compound	space group	method	electron effective mass [electron masses]
O6PbSnZr2	R3m	DFT-PBEsol	0.38